Simulation summary

* isolated HF molecule on unsupported graphene with a V_6 pore (one hexagon removed) lined by 6 O atoms in place of C, at the transition state for passing through: r2SCAN+rVV10 highest harmonic vibrational frequency of the guest (sheet fixed) 3908 1/cm, guest harmonic frequency ω (mode 2 in descending order, sheet held rigid) 545 1/cm, harmonic wavenumber ν̃ of the 3rd highest guest mode (rigid sheet) 482 1/cm, 4th highest harmonic frequency from the guest-only partial Hessian 147 1/cm, 5th highest harmonic frequency from the guest-only partial Hessian 135 1/cm
* free-standing monolayer h-BN with one H-functionalized pore (six-atom ring vacancy, one H at each of the 6 rim sites) and a single CH₄ molecule on the sheet, at the transition state for passing through: r2SCAN+rVV10 7th highest harmonic frequency from the guest-only partial Hessian 1400 1/cm, 8th highest harmonic frequency from the guest-only partial Hessian 1308 1/cm, 9th highest harmonic frequency from the guest-only partial Hessian 1303 1/cm, 10th highest harmonic frequency from the guest-only partial Hessian 450 1/cm, 11th highest harmonic frequency from the guest-only partial Hessian 442 1/cm, 12th highest harmonic frequency from the guest-only partial Hessian 325 1/cm